Computed values

HSE06 run on AgZnGaSe₃ (Cm) finished: separation of the closest pair of atoms = 2.363 Å
HSE06 run on Rb₂HOCl (P2₁/m) finished: separation of the closest pair of atoms = 0.964 Å